With r²SCAN, we obtain for C6 Si3 Ta2 Ti1 (P3m1) a lowest zone-center optical phonon frequency (negative if imaginary) of 51.39 cm^-1.
With HSE06, we obtain for Au1 F2 Na1 (P6₃/mmc) a calculated band gap of 1.53 eV.
Calculations on InGaAl4P2As4 (Cm) (+2% biaxial strain in the (100) plane) with r²SCAN yield a calculated direct gap E_g,dir of 1.760 eV.
With TM, we obtain for H2 I2 K4 S1 Se1 (Pm) a V/N of 31.0 A^3/atom.
Calculations on MgPd5Se (P4/mmm) with PET-OMat-S (machine-learned potential) yield a lowest zone-center optical phonon frequency (negative if imaginary) of 84.03 cm^-1.
With r²SCAN, we obtain for Cd4 Sr1 Y1 (I4̄m2) a lowest zone-center optical phonon frequency (negative if imaginary) of 36.30 cm^-1.
Calculations on As1 Ga1 In5 P1 Sb4 (Cm) with BEEF-vdW yield a lowest zone-center optical phonon frequency (negative if imaginary) of 30.19 cm^-1.
With PET-MAD-S 1.6 (machine-learned potential), we obtain for Hf1 Mo3 V2 (Cmmm) a lowest zone-center optical phonon frequency (negative if imaginary) of 119.0 cm^-1.